Computed values

Au3 Ti1 [Pm-3m]; BLYP (remark: doubtful); ΔE_f: -0.10 eV/atom
InGa3Al3Sb7 [R3m]; LDA (remark: doubtful: the gap is so narrow that the bands may be crossed or inverted); calculated lowest direct band-gap energy E_dir: 0.111 eV